Computed values

* AuBa2As in Fm-3m, No. 225: r2SCAN+rVV10 isochoric specific heat at 298 K 0.180 J/(g K)
* Rh7Ho4Ge6 in Im-3m, No. 229: r2SCAN resistivity rise at 300 K 0.36 % per K, resistivity at 77 K 8.1 μΩ cm, resistivity of 8nm wire along best of three axes at 300 K 72 μΩ cm, current weighted mean free path at 300 K 5.0 nm, Drude lifetime at 300 K 12 fs, electronic thermal conductivity by Wiedemann Franz at 300 K 14 W/(m K)
* WS2 in P-6m2: HSE06 + SOC undoped carriers of each sign (900 K) 5.9e+15 per cm³
* CdMgSi2As4 in I-4, No. 82: r2SCAN (remark: signs depend on the cell's orientation) piezoelectric strain coefficient (d14) 2.3 pC/N, piezoelectric strain coefficient (d15) 0.7 pC/N, piezoelectric strain coefficient (d31) 1.0 pC/N, piezoelectric strain coefficient (d36) 1.0 pC/N
* AgC2O2 in P2_1/c, No. 14, p-type conduction: r2SCAN + SOC Seebeck coefficient at 300 K (doping 1e+18 per cm³) 683 μV/K, Seebeck coefficient at 300 K (doping 1e+19 per cm³) 485 μV/K, Seebeck coefficient at 300 K (doping 1e+20 per cm³) 289 μV/K, Seebeck coefficient at 300 K (doping 1e+21 per cm³) 108 μV/K
* V3Si2O8 in Pc: r2SCAN+U calculated least direct gap 0.60 eV
* SbSeS5 in P1, No. 1: r2SCAN+rVV10 and r2SCAN (remark: signs depend on the cell's orientation) piezoelectric stress coefficient (e11) 0.29 C/m², piezoelectric stress coefficient (e12) 0.11 C/m², piezoelectric stress coefficient (e13) 0.06 C/m², piezoelectric stress coefficient (e14) -0.04 C/m², piezoelectric stress coefficient (e15) -0.05 C/m², piezoelectric stress coefficient (e16) 0.00 C/m²
* IrLa2O5 in I4/m, No. 87: r2SCAN (remark: has imaginary modes; may be too low, without LO-TO splitting) highest phonon frequency 747 cm-1
* Ru2SrAs2 in I4/mmm, No. 139: r2SCAN phonon energy below which half of the resistivity at 77 K lies 8.9 meV
* orthorhombic TiLa2O5: r2SCAN mean on site force constant (La) 195 N/m, mean on site force constant (Ti) 452 N/m, mean on site force constant (O) 167 N/m
* SnGa2Ba3O8 in P-3m1, No. 164: r2SCAN (remark: has imaginary modes; without LO-TO splitting) highest zone-center phonon 782 cm⁻¹
* Ba2OI2 in Ibam, electrons: HSE06 + SOC Seebeck coefficient at 600 K (doping 1e+18 per cm³) -502 μV/K, Seebeck coefficient at 600 K (doping 1e+19 per cm³) -306 μV/K, Seebeck coefficient at 600 K (doping 1e+20 per cm³) -130 μV/K
* dilead trioxide (Pb2O3) in P2_1/c, No. 14, free carriers (electrons): r2SCAN + SOC Seebeck coefficient at 600 K (doping 1e+18 per cm³) -684 μV/K, Seebeck coefficient at 600 K (doping 1e+19 per cm³) -486 μV/K, Seebeck coefficient at 600 K (doping 1e+20 per cm³) -288 μV/K, Seebeck coefficient at 600 K (doping 1e+21 per cm³) -97 μV/K
* AgBaP in P6_3/mmc, No. 194, 600 K: r2SCAN+rVV10 lattice thermal conductivity 2.0 W/(m K), isotopically pure lattice thermal conductivity 2.0 W/(m K), lattice thermal conductivity in 100 nm grains 1.6 W/(m K), lattice thermal diffusivity 1.2 mm²/s, isochoric heat capacity 1.59 MJ/(m³ K), heat capacity weighted anharmonic linewidth percent of frequency 3.0
* As2Se2S in C2/m: HSE06 + SOC undoped conductivity over relaxation time (600 K) 0.00029 ×10¹⁸ per Ω m s, undoped conductivity over relaxation time (900 K) 0.017 ×10¹⁸ per Ω m s
* MnGaAlSe4 in I-4: r2SCAN+rVV10 volume 25 Å³ per atom